Calculated properties

## zirconium zinc nitride Zr2ZnN (space group #63)
r2SCAN, with independent particles results
film's extinction coefficient k at 365 nm: 2.37
film's refractive index n at 365 nm: 2.10

## vanadium (space group #229)
r2SCAN+rVV10, with independent particles results
film's extinction coefficient k at 365 nm: 3.53
film's refractive index n at 365 nm: 4.18

## gadolinium tungsten oxide Gd2W4O15 (space group #14)
r2SCAN+U with the gap of HSE06, with independent particles results
film's extinction coefficient k at 365 nm: 0.00
film's refractive index n at 365 nm: 2.01

## GaGeO3 (space group #162)
r2SCAN with the gap of HSE06, with independent particles results
film's extinction coefficient k at 365 nm: 0.00
film's refractive index n at 365 nm: 1.99